Mg-Hf-Ru-Pt compound MgHfRuPt (space group F-43m); r2SCAN meta-GGA; wavelength at the reflectance minimum: 470 nm; reflectivity at the dip: 39 %
ordered Y3SbTe1.5Se0.5 (space group C2/m); r2SCAN+rVV10; wavelength at the reflectance minimum: 660 nm; reflectivity at the dip: 21 %
Ca-Mg-Pt compound Ca3MgPt3 (space group Cmcm); r2SCAN meta-GGA; wavelength at the reflectance minimum: 460 nm; reflectivity at the dip: 34 %
Y-Pd-Ag-Au compound YPdAgAu (space group F-43m); r2SCAN meta-GGA; wavelength at the reflectance minimum: 500 nm; reflectivity at the dip: 31 %
Y-Ru-In compound Y2Ru2In (space group P4/mbm); r2SCAN meta-GGA; wavelength at the reflectance minimum: 480 nm; reflectivity at the dip: 55 %
La-Y-Cu compound LaY4Cu5 (space group P4/mmm); r2SCAN meta-GGA; wavelength at the reflectance minimum: 480 nm; reflectivity at the dip: 38 %
Sc-Zn-In compound Sc2ZnIn5 (space group Amm2); r2SCAN meta-GGA; wavelength at the reflectance minimum: 410 nm; reflectivity at the dip: 57 %
Sr-In-Al compound Sr6In5Al (space group Cmmm); r2SCAN meta-GGA; wavelength at the reflectance minimum: 570 nm; reflectivity at the dip: 52 %
Ti4AuSiN2 (space group P-6m2); r2SCAN meta-GGA; wavelength at the reflectance minimum: 620 nm; reflectivity at the dip: 51 %
SrAuGe3 (strontium gold germanide) (space group I4mm); r2SCAN meta-GGA; wavelength at the reflectance minimum: 600 nm; reflectivity at the dip: 52 %
La5PSe4 (space group I4/mmm); r2SCAN+rVV10; wavelength at the reflectance minimum: 590 nm; reflectivity at the dip: 15 %
Hf4ZnC2P (space group P-6m2); r2SCAN meta-GGA; wavelength at the reflectance minimum: 650 nm; reflectivity at the dip: 28 %
ScRhB4 (scandium rhodium boride) (space group Cmmm); r2SCAN meta-GGA; wavelength at the reflectance minimum: 700 nm; reflectivity at the dip: 40 %
CaAu4Si2 (calcium gold silicide) (space group Cmmm); r2SCAN meta-GGA; wavelength at the reflectance minimum: 520 nm; reflectivity at the dip: 46 %
Mg-Bi compound Mg2Bi (space group P4/nmm); r2SCAN+rVV10; wavelength at the reflectance minimum: 720 nm; reflectivity at the dip: 44 %
Sc-Hf-Pt-In compound ScHfPt4In2 (space group P-6m2); r2SCAN meta-GGA; wavelength at the reflectance minimum: 530 nm; reflectivity at the dip: 37 %
Y6PtAs2Te3 (space group C2/m); r2SCAN+rVV10; wavelength at the reflectance minimum: 750 nm; reflectivity at the dip: 22 %
BaSrSb (barium strontium antimonide) (space group F-43m); r2SCAN+rVV10; wavelength at the reflectance minimum: 740 nm; reflectivity at the dip: 11 %
MgHf3Zr2N6 (magnesium hafnium zirconium nitride) (space group C2/m); r2SCAN meta-GGA; wavelength at the reflectance minimum: 420 nm; reflectivity at the dip: 13 %
Ti2V2C3 (space group C2/m); r2SCAN meta-GGA; wavelength at the reflectance minimum: 410 nm; reflectivity at the dip: 44 %
Mg-Ru-Ir-Sn compound Mg3Ru2IrSn3 (space group P-62m); r2SCAN meta-GGA; wavelength at the reflectance minimum: 450 nm; reflectivity at the dip: 35 %
Ba3Ge2Te6 (space group I4/mmm); r2SCAN+rVV10; wavelength at the reflectance minimum: 610 nm; reflectivity at the dip: 20 %
Y-Rh-Ga compound Y2Rh2Ga (space group Immm); r2SCAN meta-GGA; wavelength at the reflectance minimum: 510 nm; reflectivity at the dip: 43 %
TiSnS4 (titanium tin sulfide) (space group P2/m); r2SCAN+rVV10; wavelength at the reflectance minimum: 420 nm; reflectivity at the dip: 26 %